DFT results

## NbZn₂Ga in P4/mmm, neutral antisite Nb on the Ga sublattice, 32-atom host supercell, chemical potentials taken from the elemental phases
DFT-PBEsol results
defect formation energy: 1.8 eV